Calculated properties

[HSE06 ΔSCF on r2SCAN+rVV10 geometries] α-cristobalite SiO₂(101) surface with 4.9 single silanol groups per nm², C atom (in a molecule with no bond to the surface; bonded to 3 H and C; one of 3 alike) of intact adsorbed B(OEt)3, coverage 0.61 per nm² (remark: not checked against measurements): core-level C 1s binding-energy shift (relative to C bonded to 3 H and C in gaseous B(OEt)3) = 0.22 eV